Computed values

When CuIn3Sb2Te2 (Cm, #8) is calculated with r2SCAN+rVV10, the formation energy is -0.25 eV/atom.
When AlBiCd2O6 (P21/c, #14) is calculated with r2SCAN, the formation energy is -1.64 eV/atom.
We ran r2SCAN+rVV10 on COF2 (P-421m) and found that its formation energy is -1.64 eV/atom.
We ran r2SCAN on Bi3Nb12O36W (P1, #1) and found that its formation energy is -2.58 eV/atom.
When As2CaP (C2/m, #12) is calculated with r2SCAN+rVV10, the formation energy is -0.71 eV/atom.
When Be3Te4Zn (R3m, #160) is calculated with r2SCAN+rVV10, the formation energy is -0.46 eV/atom.
When nickel pyrovanadate (P21/c, #14) is calculated with r2SCAN, the formation energy is -2.09 eV/atom.
When Th(SeO3)2 (P21/c) is calculated with r2SCAN, the formation energy is -1.97 eV/atom.